formula	symmetry	system	theory	remark	result
Ru$_{2}$Co$_{2}$CuAl$_{5}$(110) slab	P4/mmm	8.4 Å slab	HSE06 hybrid DFT	doubtful: it includes the strain energy of another functional's geometry	γ$_{surf}$ 2.18 J m⁻²
ordered Zr$_{0.5}$Ti$_{0.5}$Se$_{0.25}$S$_{1.75}$	Cm	-	rev-vdW-DF2	-	formation energy referenced to the P2/m phases of ZrTiSe$_{4}$ and ZrTiS$_{4}$ -1.765 meV/atom
Mo$_{8}$Cr	I4/mmm	-	r2SCAN meta-GGA	-	theoretical band gap 0.00 eV
WSi2O6	C2/c	-	r2SCAN meta-GGA	-	a-axis length 9.875 Å; unit cell dimension b 8.536 Å; cell length c 5.097 Å
MgIn2Se2Te2	C2	-	PET-OMat-S (machine-learned potential)	-	bulk modulus 24 GPa
YZn2Sn2	Cmcm	(001) surface, 8.6 Å film	r2SCAN meta-GGA	-	workfunction 4.04 eV
Sc2Cr2CSi2	C2/m	(100) surface, 4.2 Å film	GGA-PBEsol	-	net spin moment 0.81 μB/atom
Ni2AuIn	I-4m2	(100) surface, 7.6 Å film	r2SCAN meta-GGA	-	workfunction 4.56 eV
ordered MnCo$_{4}$Al$_{1.5}$In$_{1.5}$	Pm	-	r2SCAN meta-GGA	-	volume per atom 12.9 Å³/atom
Co$_{5}$Ge$_{3}$(10$\bar{1}$1) slab	P6$_{3}$/mcm	9.3 Å slab	r²SCAN+rVV10	-	DOS within ~0.2 eV of E$_{F}$ 0.450 states/eV per atom; spin polarisation in the vicinity of the Fermi level -22.83 %; maximum spin magnetic moment on a single atom 1.753 μB
MgMoN2	P63/mmc	La substituting for Mo, 1 in 8	HSE06 hybrid DFT	doubtful: the moment doesn't fit the electron count, so bands are partly filled on this k-mesh	theoretical highest occupied to lowest unoccupied eigenvalue gap 0.000 eV; net spin magnetization integrated over the cell 2.77 μB; maximum spin magnetic moment on a single atom 0.631 μB
Pb$_{4}$SnS$_{2}$Se$_{3}$(010) slab	Cm	6.4 Å slab	PET-OMat-S (machine-learned potential)	-	γ$_{surf}$ 0.40 J m⁻²
YZrGe	-	(100) slab, ≈8-Å-thick layer, indices in the ordered crystal's lattice basis	vdW-DF3-opt1	-	DOS within ~0.2 eV of E$_{F}$ 1.053 states/eV per atom
Ge$_{2}$SnF$_{8}$	C2/m	atomically thin sheet, 3L	r²SCAN+rVV10	-	hole effective mass (harmonic mean over directions) 2.322 m_e
CdZn$_{5}$S$_{4}$Se$_{2}$	Pm	$\mathrm{Bi_{Se}}$ defect (site 1 of 2), substituted fraction x = 1/4	r2SCAN meta-GGA	doubtful	net spin magnetization integrated over the cell 0.111 μB; maximum spin magnetic moment on a single atom 0.029 μB
BaSrCrO$_{4}$(100) slab	P2$_{1}$/m	11.1 Å slab	HSE06 hybrid DFT	-	net spin moment 0.29 μB/atom
ordered Sr$_{0.5}$Ca$_{0.5}$TiO$_{3}$(100) slab	I$\bar{4}$2m	10.8 Å slab	HSE06 hybrid DFT	-	theoretical minimum direct band gap 4.030 eV
AgMnSnSe$_{4}$	Imma	$\mathrm{Pb_{Ag}}$ defect, substituted fraction x = 1/4	HSE12	-	net spin magnetization integrated over the cell 16 μB; maximum spin magnetic moment on a single atom 4.229 μB
TiCoSi	P$\bar{6}$2m	vanadium-for-Ti substitution, substituted fraction x = 1/9	r2SCAN meta-GGA	-	substitutional energy 0.60 eV
CaMg$_{2}$MnSe$_{4}$	Fmmm	$\mathrm{v_{Ca}}^{×}$ defect, 32 atoms/cell	MS0	-	net spin magnetization integrated over the cell 0.000 μB; maximum spin magnetic moment on a single atom 4.384 μB
Ni3Ti-type TiPt$_{3}$	-	$\mathrm{Bi_{Pt}}$ defect (site 1 of 2), substituted fraction x = 1/24	r2SCAN meta-GGA	-	a-axis length 5.568 Å; cell length c 9.178 Å; mean dopant-site bond length (CN = 12) 2.870 Å; relative change in mean atomic volume 2.308 %
Fe$_{4}$Pt$_{2}$Pd$_{2}$Ni(100) slab	C2/m	16.1 Å slab	HSE06 hybrid DFT	-	DOS within ~0.2 eV of E$_{F}$ 0.362 states/eV per atom; spin polarisation in the vicinity of the Fermi level -37.91 %; maximum spin magnetic moment on a single atom 3.553 μB
Mo$_{3}$B$_{2}$	P4/mbm	$\mathrm{Pd_{Mo}}$ defect (6-fold site), substituted fraction x = 1/18	DFT-LDA	doubtful: it includes the strain energy of another functional's geometry	substitutional energy 1.74 eV
SrRhCoSi$_{2}$	I$\bar{4}$m2	$\mathrm{Ni_{Si}}$ defect, substituted fraction x = 1/10	PET-OMat-S (machine-learned potential)	-	substitutional energy 1.88 eV